First-principles data

Task: estimate the DFT-LDA result for PbCd2Te3 in Cc (remark: doubtful: it includes the strain energy of another functional's geometry).
Answer: heat of formation -0.23 eV per atom

Task: estimate the DFT-LDA result for Sr2RhZn in R3m.
Answer: heat of formation -0.31 eV per atom

Q: What does r²SCAN+D4+SOC give for InGa2Al2As5 in R3m (remark: doubtful: it includes the strain energy of another functional's geometry)?
A: The heat of formation is -0.48 eV per atom.

Q: What does GGA-PBEsol give for Cu3Al in Pmm2?
A: The heat of formation is -0.16 eV per atom.
As measured, Cu3Al (phase not stated) has a formation enthalpy of -16.8 kcal/mol, or -0.182 eV/atom (298 K).

Q: What does DFT-LDA give for Bi2Sb2SeSTe4 in P2/m?
A: The heat of formation is -0.24 eV per atom.

Task: estimate the PET-OMat-S (machine-learned potential) result for Cu2Ni4Sn3Sb3 in R32.
Answer: heat of formation -0.19 eV per atom

Q: What does GGA-PBEsol give for BeCu2PbSe4 in I-42m?
A: The heat of formation is -0.31 eV per atom.

Q: What does rVV10 give for Pt3STe3Se2 in R3?
A: The heat of formation is -0.35 eV per atom.

Q: What does GGA-PBEsol give for Cs2ZnGeTe4 in I-42m?
A: The heat of formation is -0.57 eV per atom.

Q: What does PET-MAD-S 1.6 (machine-learned potential) give for InGaBSb3 in Imm2?
A: The heat of formation is 0.12 eV per atom.

Task: estimate the WC result for BaNbP2O8 in C2/m.
Answer: heat of formation -2.59 eV per atom

Q: What does PET-OMat-S (machine-learned potential) give for BaFeRhP2 in I-4m2?
A: The heat of formation is -0.90 eV per atom.

Q: What does PET-MAD-S 1.6 (machine-learned potential) give for YZrSn4 in F-43m?
A: The heat of formation is 0.02 eV per atom.

Q: What does r2SCAN meta-GGA give for ordered CaSe0.8Te0.2 in I4/m?
A: The heat of formation is -2.23 eV per atom.

Task: estimate the DFT-LDA result for Ba4Tl3InAs4 in Cm (remark: doubtful: it includes the strain energy of another functional's geometry).
Answer: heat of formation -0.77 eV per atom

Task: estimate the DFT-LDA result for ZrNiSi2 in P4/nmm.
Answer: heat of formation -0.76 eV per atom

Task: estimate the PET-OMat-S (machine-learned potential) result for AgCuHgSiTe4 in I-4.
Answer: heat of formation -0.12 eV per atom

Q: What does HSE06 hybrid DFT give for ZrIrAuZn in I-4m2?
A: The heat of formation is -0.59 eV per atom.

Q: What does PET-OMAD-S (machine-learned potential) give for BeCd2S2Se in I-4m2?
A: The heat of formation is -0.67 eV per atom.

Q: What does r²SCAN+SOC give for Ti2Ir3RhSn2 in C222?
A: The heat of formation is -0.67 eV per atom.

Q: What does GGA-PBEsol give for Hf2NbCN in R3m?
A: The heat of formation is -1.09 eV per atom.

Task: estimate the HSE06 hybrid DFT result for La5YMo2O12 in P1 (remark: not the ground state).
Answer: heat of formation -3.08 eV per atom

Task: estimate the PET-OMat-S (machine-learned potential) result for Ta5Ni in C2/m.
Answer: heat of formation -0.04 eV per atom

Q: What does HSE06 hybrid DFT give for PbLaNaSeTe2 in Cmcm?
A: The heat of formation is -1.12 eV per atom.